r2SCAN gives O solute at the (10-12)[1-210] symmetrical tilt grain boundary in hcp Ti (Γ = 1/0.81 atoms/nm²) (remark: this method missed its lab check; the host has moments that may be an artifact) a solute binding energy at the most stable site relative to an interstitial site in bulk Ti, negative if bound of -0.10 eV.